Mg2Rh4AlSn (P4/mmm, No. 123); r2SCAN meta-GGA; Fermi-level density of states g(E_F) in the presence of SOC: 0.19 per eV per atom
Ba6As2PO (P21/c); r2SCAN+rVV10; average atomic basin volume of barium from Bader analysis: 31.8 Å3; average atomic basin volume of arsenic from Bader analysis: 47.0 Å3; average atomic basin volume of phosphorus from Bader analysis: 39.3 Å3; average atomic basin volume of oxygen from Bader analysis: 18.2 Å3
HfTa4B6 (Cmmm, No. 65); r2SCAN meta-GGA; interband ε_2 at 0.5 eV: 61; interband ε_2 at 0.75 eV: 48; interband ε_2 at 1 eV: 36; interband ε_2 at 1.25 eV: 32; interband ε_2 at 1.5 eV: 28; interband ε_2 at 2 eV: 20
Y4CS2 (Cmmm, No. 65); r2SCAN meta-GGA; closest Y–C contact distance: 2.48 Å; closest Y–S contact distance: 2.72 Å
K2NaMoO4 (I-4, No. 82); r2SCAN+U shifted to the HSE06 gap; refractive index in the long-wavelength limit: 1.79; electronic contribution to the dielectric constant: 3.22; index of refraction at 589 nm: 1.85; zero-frequency electronic birefringence Δn(0): 0.076; birefringence (λ = 589 nm): 0.081; photon energy at which the direct absorption coefficient reaches 1 μm⁻¹: 2.38 eV
C6H11NO4 (C2); r2SCAN+rVV10; calculated E_g: 5.11 eV
BaMo2O4(PO4)2 (P21/c, No. 14); r2SCAN meta-GGA; energy separation ΔE to the next valence band: 0.00 eV
Ti4Co3Ir (R-3m, No. 166); r2SCAN meta-GGA; interband ε_2 at 0.5 eV: 35; interband ε_2 at 0.75 eV: 24; interband ε_2 at 1 eV: 19; interband ε_2 at 1.25 eV: 18; interband ε_2 at 1.5 eV: 16; interband ε_2 at 2 eV: 18
YSe2Cl2 (C2/m, No. 12); r2SCAN+rVV10; average atomic basin volume of yttrium from Bader analysis: 14.1 Å3; average atomic basin volume of selenium from Bader analysis: 33.5 Å3; average atomic basin volume of chlorine from Bader analysis: 31.8 Å3
TiTa2C2 (C2/c); r2SCAN meta-GGA; plasma energy ħω_p: 3.65 eV; Fermi-surface rms average of v_F: 3.44 ×10⁵ m/s; interconnect figure of merit ρλ: 14.1 ×10⁻¹⁶ Ω m²; minimum plasma frequency: 2.89 eV; ω_p,max: 4.82 eV; ρλ along the most favorable axis: 9.20 ×10⁻¹⁶ Ω m²
Mg2Rh5SiP2 (P4/mbm, No. 127); r2SCAN meta-GGA; electric field gradient (EFG) V_zz at phosphorus nuclei: -3.78 ×10²¹ V/m²; η_Q(P): 0.13
Tl2InAlTe4 (C2, No. 5); r2SCAN+rVV10; closest Al–Te contact distance: 2.63 Å; closest In–Te contact distance: 2.81 Å; closest Tl–Te contact distance: 3.28 Å